First-principles data

With harmonic transition-state theory on r²SCAN+rVV10//rev-vdW-DF2, we obtain for the carbon-depositing step CC(O)O* → CO₂* + C* on the (0001) face of ruthenium (remark: the same calculation in rev-vdW-DF2 missed its lab check on barriers) a log10 k_f(200 °C) in s⁻¹ of 8.7, a log10 k_f(300 °C) in s⁻¹ of 9.5, a log10 k_f(400 °C) in s⁻¹ of 10.1 and a log10(k_rev/s⁻¹) at 300 °C, per site at unit coverages of 5.1.